Simulation summary

According to r2SCAN+rVV10, a rearranged form of amorphous SiO2 with free OH, after adsorbing 5.5 HCl per nm² (1.45 nm² cell) (remark: a rebuilt layer, which a real surface needn't reach; one patch of a glass that a learned potential made) has a mean Bader charge after the modification (surface Si bonded to 1 Cl of the added atoms) of 3.29 e, a mean length of the intact back bonds to O before the modification (surface Si bonded to 1 Cl of the added atoms) of 1.633 Å and a mean length of the intact back bonds to O after the modification (surface Si bonded to 1 Cl of the added atoms) of 1.621 Å.